Lu2ZnHfO6 [P21/c]
functional: r²SCANh
magnetic moment per atom: 0.00 μB/atom

RbAuSe3 [C2/c]
functional: r²SCAN+rVV10
density: 5.82 g/cm3
cohesive energy per atom: 3.04 eV atom⁻¹

Pb3SF4 [R-3m]
functional: PBE
formation energy: -1.89 eV atom⁻¹

KGd2Cl4F3 [Cmmm]
functional: r2SCAN
formation energy: -3.23 eV atom⁻¹

K3Cu3Mn2O10 [Cm]
functional: r²SCAN+U
highest magnetic moment on any atom: 2.66 Bohr magnetons
μ0M: 0.00 T
min(E_non-FM) − EFM: -43 meV per magnetic atom

Bi2Fe2Mo2O13 [P312]
functional: r2SCAN
remark: the magnetic order is undecided
magnetic moment per atom: 0.11 μB/atom

Y3NCl6 [P-1]
functional: r²SCAN+rVV10
magnetic moment per atom: 0.00 μB/atom

La2I3 [R-3m]
functional: PBE
formation energy: -1.23 eV atom⁻¹

RbMgAlF6 [P4mm]
functional: HSE06
magnetic moment per atom: 0.00 μB/atom

Cs2Te2 [Pbam]
functional: r²SCAN+rVV10
shear modulus: 10 GPa
elastic modulus: 25 GPa

GdMg3Rh3 [R3c]
functional: PBE
magnetic moment per atom: 0.00 μB/atom

Li2BeOF2 [R3m]
functional: PBE0
cell volume per atom: 7.5 Å3/atom